Calculated properties

crystal; space group; case; method; remark; substitution energy [eV]
MgAu2F8; P21/c; Br substituting for F (site 1 of 4), 1 in 32; PET-MAD-S 1.6 (machine-learned potential); -; 2.19
rubidium nickel fluoride Rb2NiF5; P4/mmm, tetragonal; Ba dopant on a Rb site, 1-in-8 replacement; r²SCAN+rVV10; -; -4.13
HfAt4; P-1, triclinic; Zr dopant on a Hf site, 1-in-6 replacement; DFT (PBEsol); doubtful: it includes the strain energy of another functional's geometry; -0.17
Pt3Al; P4/mbm; Ru substituting for Pt (site 1 of 3), 1 in 24; hybrid DFT (HSE06); -; 1.19
ScHf2B6; P-31m; W substituting for Hf, 1 in 12; hybrid DFT (HSE06); doubtful: it includes the strain energy of another functional's geometry; 1.62
Li2SnGeS4; Cm, monoclinic; Bi dopant on a Sn site, 1-in-4 replacement; hybrid DFT (HSE06); doubtful: it includes the strain energy of another functional's geometry; 1.42
LaCu2GeSi; I4mm; Sb substituting for Si, 1 in 5; DFT (PBEsol); -; 0.19
HgZn2SeTe2; P3m1, trigonal; I dopant on a Se site (next to 4 Zn), 1-in-6 replacement; PET-OMat-S+D3(BJ) (machine-learned potential); -; 0.31
Pb6Se5Te; Pmmm, orthorhombic; S dopant on a Se site (site 2 of 3), 1-in-20 replacement; PET-OMat-S (machine-learned potential); -; 0.12
wurtz-stannite MgCu2SiSe4; -; Au dopant on a Cu site, 1-in-8 replacement; DFT (PBEsol); -; 0.63
antiperovskite Sr3GeO; Pnma, orthorhombic; Cl dopant on an O site, 1-in-8 replacement; hybrid DFT (HSE06); doubtful: it includes the strain energy of another functional's geometry; 3.33
strontium palladium zinc germanide SrPdZnGe2; I-4m2, tetragonal; In dopant on a Pd site, 1-in-5 replacement; PET-OMat-S (machine-learned potential); -; 1.00
TaPd2 intermetallic; Immm, orthorhombic; Bi dopant on a Ta site, 1-in-9 replacement; DFT (PBEsol); -; 1.80
wollastonite-type CaGeO3; -; Bi dopant on a Ca site (site 3 of 3), 1-in-6 replacement; GAM; doubtful: it includes the strain energy of another functional's geometry; 5.81
titanium aluminum nitride Ti2AlN; P63/mmc, hexagonal; As dopant on an Al site, 1-in-8 replacement; DFT (r2SCAN); -; -0.10
yttrium silver zirconium sulfide YAgZrS4; Imma, orthorhombic; As dopant on a S site (next to 1 Ag, 2 Y and 1 Zr), 1-in-16 replacement; r²SCAN+D3(BJ)-ATM; -; 3.13
zirconium telluride ZrTe; -; Se dopant on a Te site in a sheet, 1-in-18 replacement; SevenNet-l3i5 (machine-learned potential); -; -0.94
L12 TiIr3; -; Lu dopant on a Ti site, 1-in-8 replacement; DFT (PBEsol); -; 1.21
RuAsO4; I41md, tetragonal; S dopant on an O site (next to 2 As and 1 Ru), 1-in-16 replacement; r²SCAN+D3(BJ)-ATM; doubtful: the cell isn't fully relaxed; 3.14
zirconium telluride Zr5Te4; I4/m, tetragonal; N dopant on a Te site, 1-in-12 replacement; r²SCAN+SOC; doubtful: it includes the strain energy of another functional's geometry; 0.56
wurtzite-stannite Cu2CdSiS4; -; Ca dopant on a Cu site, 1-in-8 replacement; TM; doubtful: it includes the strain energy of another functional's geometry; -1.47
Ta2Ru3Co3; P4mm; Ni substituting for Co (next to 4 Co, 4 Ru and 4 Ta), 1 in 12; DFT (PBEsol); -; -0.26
InAl2N2P; Cm; As substituting for N (site 3 of 4), 1 in 12; hybrid DFT (HSE06); doubtful: it includes the strain energy of another functional's geometry; 1.41
A15 Mo3Al; -; In dopant on an Al site, 1-in-8 replacement; PET-MAD-S 1.6 (machine-learned potential); -; 1.61
LaYSbO2; I4mm, tetragonal; C dopant on an O site, 1-in-10 replacement; hybrid DFT (HSE06); doubtful: it includes the strain energy of another functional's geometry; 9.36
Ti3Ir2In3 intermetallic; P-62m, hexagonal; Sc dopant on a Ti site, 1-in-9 replacement; DFT (PBEsol); -; -0.34
LiC2HO2; P-1, triclinic; As dopant on an O site (site 2 of 2), 1-in-16 replacement; r²SCAN+D3(BJ); doubtful: the cell isn't fully relaxed; 5.68
Zn3SSeTe; Pm, monoclinic; Bi dopant on a Te site (site 1 of 2), 1-in-4 replacement; TM; doubtful: it includes the strain energy of another functional's geometry; 1.97
vanadium molybdenum chromium nitride VMo2CrN4; P-6m2, hexagonal; W dopant on a Mo site, 1-in-8 replacement; r²SCAN+rVV10; -; 0.42
MgO2; Pa-3; Sb substituting for Mg, 1 in 16; AM05; doubtful: it includes the strain energy of another functional's geometry; 6.35
Sr3NBi; P63/mmc, hexagonal; P dopant on a N site, 1-in-6 replacement; r²SCAN+D3(BJ); -; 0.79
C38-type MnAlGe; -; Ni dopant on an Al site, 1-in-8 replacement; DFT-LDA; doubtful: it includes the strain energy of another functional's geometry; 0.36